DFT results

## Cs2PoCl2Br4 (I4/mmm)
r2SCAN+SOC results
theoretical smallest direct gap: 2.394 eV

## Sn3Si5CGe7 (Cm), neutral missing germanium atom (site 1 of 7), 48-atom simulation cell
HSE06 results
density of states within about 0.4 eV of the Fermi level: 0.124 states/eV per atom

## Cd3Mg3Se5Te (Cm)
r2SCAN results
remark: doubtful
hole mass (harmonic mean over directions): 0.440 m_e

## NaY3SiS7 (P63), neutral interstitial sodium, 24-atom simulation cell
r2SCAN results
net spin moment of the cell: 1.001 μB
largest spin moment on one atom: 0.316 μB

## Hf2Zr2N3 (P-1), neutral missing nitrogen atom (next to 3 Hf and 3 Zr), 28-atom cell, chemical potentials of the pure elements
PET-MAD-S 1.6 (machine-learned potential) results
formation energy: 4.10 eV

## CaZn11 (I41/amd), Mg substituting for Zn (site 1 of 3), 1 in 22
r2SCAN-L results
remark: doubtful: it includes the strain energy of another functional's geometry
substitution energy: -0.39 eV

## SrCa2In2Ge (Cmcm), (010) surface, 17.5 Å film
PBEsol results
density of states within about 0.2 eV of the Fermi level: 0.447 states/eV per atom

## Ag3Pd3Cd2 (Fmmm)
OFR2 results
remark: doubtful: it includes the strain energy of another functional's geometry
energy of mixing from Ag3Cd and Pd3Cd in the Pm-3m structure: -84.65 meV/atom

## FeRh4Si2 (R-3m)
PET-OMat-S (machine-learned potential) results
shear modulus (Hill average): 79.44 GPa
Young's modulus (Hill average): 210.0 GPa
elastic constant C11: 302.9 GPa
elastic constant C12: 147.7 GPa
elastic constant C13: 149.5 GPa
elastic constant C33: 270.0 GPa

## ordered BaIn0.5Ga1.5 (Fmmm), neutral missing indium atom, 24-atom simulation cell
PBEsol results
density of states within about 0.4 eV of the Fermi level: 0.655 states/eV per atom

## La3IrPt (C2/m)
r2SCAN results
formation energy: -0.89 eV per atom

## Li2HOCl (P4mm), neutral missing lithium atom, 40-atom simulation cell
HSE06+D3(BJ) results
theoretical widest gap near the Fermi level: 6.457 eV
theoretical gap between filled and empty levels: 0.102 eV
net spin moment of the cell: 1 μB

## DyAgSb2 (P4/nmm), (100) face, film 4.3 angstroms in thickness
PBEsol results
magnetic moment: 1.15 μB per atom

## ZrRhAs (F-43m), neutral missing zirconium atom, 24-atom cell, chemical potentials of the pure elements
PBEsol results
formation energy: 4.95 eV

## PtSeTe (P3m1), neutral missing selenium atom (site 4 of 4), 36-atom cell, chemical potentials of the pure elements
HSE06 results
remark: doubtful: it includes the strain energy of another functional's geometry
formation energy: 1.56 eV

## AuAg4Zn4 (I4/mmm), (110) face, film 6.2 angstroms in thickness
r2SCAN results
density of states within about 0.2 eV of the Fermi level: 0.341 states/eV per atom